Simulation summary

Formula  Symmetry  System  Theory  Volume [Å³/atom]
CsRbCl  R3m  -  r2SCAN+rVV10  57
Ge2Si7Cl  R-3m  -  r2SCAN+rVV10  21
AlSi4C4N  I-4  -  r2SCANh  10
Pa2VO6  C2/m  -  r²SCAN  12
ScCoSi2  P6_3/mmc  -  r²SCAN  14
CsRa2SbBr2  P-3m1  -  r2SCAN+rVV10  46
RbKMo2F6  I422  -  r2SCAN+U  19
GaCl  Fm-3m  -  GGA-PBE  28
La2MgNiO6  R-3  -  r²SCAN  11
NaFe2F6  P1  -  r2SCAN+U  12
BaMgCo4O7  Imm2  -  r2SCAN+U  13
SbB3O6  C2  -  r2SCAN+D4  11
Pd5Bi  Cmme  -  r²SCAN  16
Sr3Fe2O4Cl2  I4/mmm  -  r²SCAN  17
KNi2SbTe2  P6_3/mmc  -  r²SCAN  24
Ba5As2Te2  C2/m  -  r²SCAN  47
BaPdAs  P-6m2  -  r²SCAN  26
ScRu2  Fd-3m  -  GGA-PBE  16
Mn2TcO4  Imma  -  r2SCAN+U  12
NaAuS2  Amm2  nonmagnetic calculation  HSE  24
Fr5I3BrCl  R3m  -  r2SCAN+rVV10  45
Fe4NiP  P-3m1  -  r²SCAN  11
Pt3O4F4  C2/m  -  r2SCAN+D4  12
YNi2As3  I4/mmm  -  r²SCAN  18